Simulation summary

Crystal; Space group; Case; Method; Result
W2OsN; P63/mmc, no. 194; -; r²SCAN; V/N 13 Å³/atom
Rb2Ba6CuTa3Nb6O30; P2/m; -; r²SCAN; ΔEf -3.0 eV per atom
NaSr3SiS3; I-43m, no. 217; -; HSE06; "calculated lowest direct bandgap 2.40 eV; calculated Eg (with SOC) 2.22 eV"
NdTe3; P21/m; (001) surface; r2SCAN+D4; γ_surf 0.2 J m⁻²
Zn7In2Te9; R3m; -; r²SCAN; K0 46 GPa
Zr4N2H; C2/m; -; r²SCAN; magnetization M 0.0 μB/atom
Ca3Hf5O3N5; P4/mmm, no. 123; -; r²SCAN; "density ρ 9.58 g/cm^3; formation energy with respect to competing phases 75 meV atom⁻¹; cohesive energy Ec 6.74 eV per atom; DOS(EF) 0.20 per eV per atom"
Ba2Sr2Cu2MgScO5TeSeF; Pmma, no. 51; -; HSE06+D3; calculated electronic band gap 2.8 eV
Si5O(AsO4)6; R-3, no. 148; -; r²SCAN; magnetization M 0.0 μB/atom
CdSc4Hf(AsO4)6; Cm, no. 8; -; r²SCAN; K0 160 GPa
KPt2Zn4; P4/mmm; -; r²SCAN; "shear elastic modulus 17 GPa; Young's modulus 45 GPa"
TiNiSi-type MnCoGe; -; hydrogen interstitial defect; r²SCAN; "interstitial hydrogen binding energy -0.44 eV; ΔV on adding one H atom 5.5 Å^3; total magnetic moment of the cell with one extra H atom relative to the pristine cell 0.98 μB; net moment loss −ΔM on addition of one H atom -0.98 μB"
Bi6Al5IrTe6O36; P321; -; r²SCAN; ΔEf -1.7 eV per atom
VCo2B4; Immm, no. 71; (010) slab, NM calculation; r²SCAN; work function 5.1 eV
AcSCl; R-3m; -; r2SCAN+rVV10; V/N 29 Å³/atom
Ni8Zn3GeSi12; Imm2; -; r²SCAN; "elongation of the equilibrium crystal shape 1; flatness of the crystal's equilibrium form 1; area-averaged γ of the equilibrium crystal shape (ECS) 1.41 J m⁻²; formation energy at a particle size of 5 nm -0.186 eV per atom; equilibrium morphology sphericity 0.93"
Ba2Sr2ZrW3O6N6; C2; -; HSE06; "calculated lowest direct bandgap 1.64 eV; calculated Eg (with SOC) 1.61 eV"
CsZr4N5; R3m; -; r2SCAN+rVV10; "shear elastic modulus 96 GPa; Young's modulus 242 GPa"
ZnGa2Se2S2; P-421m, no. 113; -; r²SCAN; "hydrogenic donor binding energy 33.1 meV; effective Bohr radius of a hydrogenic donor 23.2 Å; effective static dielectric constant seen by a point charge 9.4"
Ta5PtZn2; P-4m2, no. 115; -; r²SCAN; ΔEf -0.1 eV per atom
(NH4)2CdW6(S2)6S2Cl12; R-3, no. 148; -; HSE06+D3; V/N 20 Å³/atom
Sc2WB3; Cmcm, no. 63; (100) slab; r²SCAN; work function 3.6 eV
InGa3Sb3As; P3m1; -; r2SCAN+rVV10; calculated electronic band gap 0.2 eV
Ti16Ge8O47Se; P1, no. 1; -; HSE06; V/N 20 Å³/atom
alpha-silver gallium oxide; -; -; r2SCAN+rVV10; "density ρ 7.35 g/cm^3; formation energy with respect to competing phases -67 meV atom⁻¹; cohesive energy Ec 4.44 eV per atom"
TiCoPtGa; F-43m; -; r²SCAN; "density ρ 11.03 g/cm^3; formation energy with respect to competing phases -20 meV atom⁻¹; cohesive energy Ec 5.21 eV per atom; DOS(EF) 0.18 per eV per atom"
Y3Co; Pnma; -; r²SCAN; "density ρ 5.12 g/cm^3; formation energy with respect to competing phases 28 meV atom⁻¹; cohesive energy Ec 4.30 eV per atom; DOS(EF) 0.98 per eV per atom"
Ca15PoS14; P63/mmc, no. 194; -; r²SCAN; magnetization M 0.0 μB/atom
Ba2SnS4; P21/c, no. 14; (110) slab; r2SCAN+rVV10; IP 4.7 eV
La8Bi7IO32; P1, no. 1; NM calculation; r²SCAN; "density ρ 7.47 g/cm^3; cohesive energy Ec 5.02 eV per atom"
Zn6As3Br2Cl; I212121, no. 24; -; r2SCAN+rVV10; magnetization M 0.0 μB/atom
Fe15Pd44Be; P4/m, no. 83; -; r²SCAN; ΔEf -0.2 eV per atom